## MgPt<sub>4</sub>Zn<sub>8</sub> (I4/mmm)
r²SCAN results
N(E<sub>F</sub>): 0.31 per eV per atom

## LaZrSe<sub>3</sub> (Cmcm)
r2SCAN+rVV10 results
N(E<sub>F</sub>): 0.34 per eV per atom

## La<sub>3</sub>Pd<sub>3</sub>Bi<sub>4</sub> (I-43d)
r2SCAN+rVV10 results
N(E<sub>F</sub>): 0.70 per eV per atom

## RhSn<sub>2</sub> (I4/mcm)
r²SCAN results
N(E<sub>F</sub>): 0.39 per eV per atom

## Rh6SnSb (Fm-3m)
r²SCAN results
N(E<sub>F</sub>): 0.81 per eV per atom

## LaRhAs (P6<sub>3</sub>/mmc)
r²SCAN results
N(E<sub>F</sub>): 0.79 per eV per atom

## IrInGe (P4/nmm)
r²SCAN results
N(E<sub>F</sub>): 0.44 per eV per atom

## Zr<sub>2</sub>Ti<sub>4</sub>In<sub>3</sub>N<sub>3</sub> (C2/c)
r²SCAN results
N(E<sub>F</sub>): 0.47 per eV per atom

## La3Ni2Ga3 (C2/m)
r²SCAN results
N(E<sub>F</sub>): 0.69 per eV per atom

## MgPt12B4 (Im-3)
r²SCAN results
N(E<sub>F</sub>): 0.42 per eV per atom

## Zr2NbGa (P4/mmm)
r²SCAN results
N(E<sub>F</sub>): 0.79 per eV per atom

## CoIr<sub>3</sub> (Pmmm)
r²SCAN results
N(E<sub>F</sub>): 0.82 per eV per atom

## Sc<sub>2</sub>Co<sub>2</sub>Ni<sub>15</sub> (R-3m)
r²SCAN results
N(E<sub>F</sub>): 0.96 per eV per atom

## LaY<sub>2</sub>Ir<sub>2</sub>PtZn<sub>3</sub> (Amm2)
r²SCAN results
N(E<sub>F</sub>): 0.49 per eV per atom

## SrCoN (Pnma)
r²SCAN results
N(E<sub>F</sub>): 0.24 per eV per atom

## CaLa2Mg (P4/mmm)
r²SCAN results
N(E<sub>F</sub>): 0.96 per eV per atom

## Y4PdGa12 (Im-3m)
r²SCAN results
N(E<sub>F</sub>): 0.19 per eV per atom

## Ta6TeSe2 (C2/m)
r2SCAN+rVV10 results
N(E<sub>F</sub>): 0.67 per eV per atom

## Y4FeGa12 (Im-3m)
r²SCAN results
N(E<sub>F</sub>): 0.26 per eV per atom

## La6Sb5Se (C2/m)
r2SCAN+rVV10 results
N(E<sub>F</sub>): 0.23 per eV per atom

## ScAu2In (Fm-3m)
r²SCAN results
N(E<sub>F</sub>): 0.43 per eV per atom

## Ti<sub>3</sub>Cu<sub>4</sub>Si<sub>2</sub> (P-62m)
r²SCAN results
N(E<sub>F</sub>): 0.45 per eV per atom

## Sr<sub>3</sub>MgGa<sub>3</sub> (Cmcm)
r²SCAN results
N(E<sub>F</sub>): 0.64 per eV per atom

## ScTaAl (P4/nmm)
r²SCAN results
N(E<sub>F</sub>): 0.50 per eV per atom